First-principles data

tetracobalt nitride (Co4N) [Pm-3m] / PET-OMat-S (machine-learned potential) / frequency of the lowest Γ-point optical mode (negative values denote imaginary frequencies) 106.5 cm^-1
Al3PAs2 [P3m1], +2.4% biaxial strain in the (0001) plane / GFN1-xTB (tight binding) / E_strain 10.14 meV atom⁻¹ / mean biaxial stress (tension positive) 3.002 GPa
Fe2Co21B6 [Fm-3m] / MACE-MPA-0 (machine-learned potential) / longitudinal wave speed c_L in a polycrystal 6.724 km s⁻¹ / v_t (polycrystal) 3.650 km s⁻¹ / elastic Debye temperature θ_D 566.4 K
LaYPt4Ge4 [P4mm] / DFT-PBE / V/N 19.5 Å³ per atom
Ni3Ag3Sn2 [Pmm2] / DFT-PBEsol / electronic DOS in a window of about ±0.2 eV centered on the Fermi energy 0.589 states/eV per atom
Cd3PSb [P3m1], at 2 GPa / DFT-PBE / electronic DOS in a window of about ±0.2 eV centered on the Fermi energy 0.264 states/eV per atom
ThCr2B6 [Immm] / DFT (LDA) (remark: doubtful: it includes the strain energy of another functional's geometry) / ΔE_f -0.63 eV/atom
TiSi2O6 [C2], biaxial ε_∥ = -0.75%, (001) plane / DFT-PBE / frequency of the lowest Γ-point optical mode (negative values denote imaginary frequencies) 75.25 cm^-1